Formula  System  Functional  Remark  Surface excess stress parallel to the cell edge of length 5.21 Å (positive values indicate tension) [N/m]  in-plane surface stress normal to the 5.21 Å lattice vector (positive = tensile) [N/m]  Magnitude of the surface shear stress along the 5.21 Å cell edge [N/m]
freestanding (100)-oriented monoclinic Hf0.5Zr0.5O2 (P21/c) thin film with a thickness of 6 cation layers  interleaved Hf and Zr planes, both faces modified with 1 NH-for-O replacement(s) each per 27 Å² cell  r2SCAN+rVV10  not checked against measurements  -0.53  -2.10  0.00